{"formula": "Ag2TeS3", "sg": "Cc, #9", "xc": "DD-r2SCANH with spin-orbit coupling", "computed band gap [eV]": 1.94}
{"formula": "SrCoO2 (strontium cobalt oxide)", "sg": "Cmmm, #65", "xc": "r2SCAN meta-GGA", "largest atomic moment [μB]": 2.28, "magnetisation [T]": 0.00, "lead of parallel spins over the best other order [meV per magnetic atom]": -10.2}
{"formula": "LuCrB4 (lutetium chromium boride)", "sg": "Cmmm, #65", "case": "nonmagnetic calculation", "xc": "r2SCAN meta-GGA", "energy of formation [eV per atom]": -0.69}
{"formula": "SrBeAsH", "sg": "P3m1, #156", "xc": "r2SCAN meta-GGA", "energy of formation [eV per atom]": -0.86}
{"formula": "rhombohedral NaAsF6", "sg": "R-3", "xc": "r2SCAN meta-GGA", "net moment [μB per atom]": 0.00}
{"formula": "Cs2AgSbI6", "sg": "Fm-3m, #225", "xc": "r2SCAN meta-GGA", "electronic permittivity by r2SCAN": 6.78}
{"formula": "AcPt3 intermetallic", "sg": "Pm-3m, #221", "xc": "DFT (PBEsol)", "volume [Å³ per atom]": 19.2}
{"formula": "Pd2CdZn", "sg": "P4/mmm", "xc": "DFT (PBEsol)", "resistivity at 300 K [μΩ cm]": 3.4}
{"formula": "BaGe6 (barium germanide)", "sg": "Cmcm, #63", "xc": "r2SCAN meta-GGA", "energy of formation [eV per atom]": -0.18}
{"formula": "Zr3Nb2Ge3B", "sg": "P63/mcm, #193", "xc": "r2SCAN, at 300 K with vibrations", "volume at 300 K with vibrations by r2SCAN [Å³ per atom]": 16.92}
{"formula": "NdV2O6(IO3)", "sg": "Pbcm, #57", "xc": "r2SCAN meta-GGA", "remark": "4f moments left out", "net moment [μB per atom]": 0.00}
{"formula": "NaAgY2S4 (sodium silver yttrium sulfide)", "sg": "Imma, #74", "xc": "r2SCAN meta-GGA", "mean electron mass [electron masses]": 0.66}